Calculated properties

| formula | symmetry | case | functional | remark | result | measured |
|---|---|---|---|---|---|---|
| Au1 Ti4 Zn1 | P4/mmm, #123 | with the lattice vectors of Ti$_{4}$NiZn | DFT-PBEsol | - | c-axis resistivity scaling figure of merit (ρ$_{0λ}$) 19.04 10⁻¹⁶ Ω m² | - |
| F6 Hg1 Zr1 | R$\bar{3}$, #148 | - | DFT-r2SCAN | doubtful: it relaxed to a cell whose proportions differ from the given one's by over 8% | atomic volume 16.5 Å³/atom | - |
| Al1 Ba1 O1 Sr2 | P4/mmm, #123 | - | SOGGA | - | formation energy per atom -1.11 eV atom⁻¹ | - |
| Mn4Al3Ge | P4/mmm | - | PBEsol+SOC | - | computed band gap 0.00 eV | - |
| Al2 In4 P1 Sb5 | P3m1, #156 | - | DFT-PBEsol | - | atomic volume 31.1 Å³/atom | - |
| Al2 Ba1 Hg2 Sc1 | P$\bar{3}$m1, #164 | - | DFT-PBEsol | without LO-TO splitting | highest-frequency Γ mode without LO–TO splitting 276 cm-1 | - |
| Al2 Eu1 Ni1 Zn1 | Fmm2, #42 | - | WC | - | total magnetic moment per atom 1.37 μB/atom | - |
| O2 W1 | I4/mmm, #139 | - | DFT-HSE06 | doubtful: it includes the strain energy of another functional's geometry | formation energy per atom -1.23 eV atom⁻¹ | O2 W1 (P21/c): formation enthalpy -589.5 kJ/mol (298.15 K) |
| MgAgAs-type TiPtGe | - | - | r2SCAN+D3(BJ)-ATM | - | low-frequency dielectric constant 22.2 | - |
| Pt2IrZn | Cmmm | on the lattice of Pt2NiZn | DFT-HSE06 | - | computed band gap 0.00 eV | - |
| NbRu5 | P-62m | - | LAK | - | computed band gap 0.00 eV | - |
| F3 Sc1 | P$\bar{3}$m1, #164 | - | DFT-r2SCAN | - | lattice parameter a 3.699 angstrom; c lattice constant 4.035 angstrom; crystallographic density D$_{x}$ 3.540 g/cc; mean NN distance 2.101 angstrom; average nearest-neighbor distance around Sc (CN = 8) 2.143 angstrom | F3 Sc1 (Pm-3m): density 2.5 g/cm³ |
| Ba2 O6 Se1 Zn1 | Fm$\bar{3}$m, #225 | - | PBEsol+D3(BJ) | - | atomic volume 12.3 Å³/atom | - |
| ordered Ta$_{0.25}$Nb$_{0.75}$VAl | Pmm2, #25 | - | DFT-r2SCAN | - | formation energy per atom -0.25 eV atom⁻¹ | - |
| Al1 Cd1 Cu1 S3 | Cm, #8 | - | PET-MAD-S 1.6 (machine-learned potential) | - | Voigt–Reuss–Hill shear modulus 25.10 GPa; Young's modulus E in the Hill approximation 67.50 GPa; ν (Hill average) 0.344; isotropic aggregate V$_{P}$ 5.112 km/s; shear sound speed (polycrystalline) 2.490 km/s; elastic-constant Debye temperature T$_{D}$ 304.6 K | - |
| ordered Mg$_{0.5}$Zn$_{0.5}$SiO$_{3}$ | I222, #23 | - | DFT-HSE06 | - | computed band gap 5.87 eV | - |